formula	case	method	remark	quadrupole coupling C_Q of ¹⁷O [MHz]
amorphous InGaZnO4 (cooled at 3 K/ps)	O atom (bonded to 3 In and 1 Ga; 3.29 Å from the defect) at interstitial H (charge +1; as a hydroxyl; nearest metals Zn at 2.4 Å, Zn at 2.5 Å, In at 2.7 Å, Ga at 2.7 Å and Zn at 2.8 Å)	HSE06 on r2SCAN geometries	such values missed their lab check; a learned potential made the glass; includes a lasting rearrangement of the glass	-2.76